Calculated properties

amorphous phase of In-Ga-Zn-O with 2:3:1 cation stoichiometry, In atom (bonded to 4 O at 2.06 to 2.14 Å), defect-free, quenched sample 7 / HSE06 on r²SCAN geometries (remark: such values missed their lab check, which had only other elements; a learned potential made the glass) / indium-115 quadrupolar coupling C_Q: -181 MHz
the aqueous cleavage of the Si-Si bond of SiHF2-SiH3 (a cluster model of silicon) by NH2O⁻, 3 further explicit waters, etchant at 1 mol/L, associative path / ωB97M-V/SMD//B3LYP-D4 (remark: this method missed its lab check) / free-energy difference at 25 °C (first intermediate, an adduct, minus separated reactants): -65.0 kJ/mol / ΔG of the second intermediate vs. separated reactants (adduct, 25 °C): -16.2 kJ/mol / G_rel of the 3rd intermediate (adduct, T = 25 °C, zero at isolated reactants): -35.7 kJ/mol / Gibbs energy of the fourth transition state relative to the separated reactants (Si-Si breaks, 25 °C): -23.3 kJ/mol / fourth-intermediate Gibbs energy measured from the separated reactants, with the bond broken and a new group on the center, 25 °C: -58.8 kJ/mol / Gibbs energy of the hydrogen-transfer transition state TS5 referenced to infinitely separated reactants at 25 °C: -54.9 kJ/mol